Computed values

With DFT (PBEsol), we obtain for Ba₄CoCuSi₆ (Fmm2, No. 42) a near-Fermi-level density of states (DOS, window half-width ≈ 0.4 eV) of 0.590 states/eV per atom, a spin polarisation near the Fermi level of -7.71 %, a shear modulus (VRH average) of 36.73 GPa, a modulus of elasticity (Hill average) of 91.62 GPa, a maximum site-projected spin moment of 0.792 Bohr magnetons and a ν_VRH of 0.247.
Calculations on rocksalt YO with AM05 yield a near-Fermi-level density of states (DOS, window half-width ≈ 0.2 eV) of 0.397 states/eV per atom and a mean Fermi speed of 8.643 10⁵ m/s.